DFT results

Q: What does DFT-PBEsol give for the (001) surface of Ta2TiC3 in Immm (14.0 Å thick film)?
A: The surface energy is 4.02 J/m².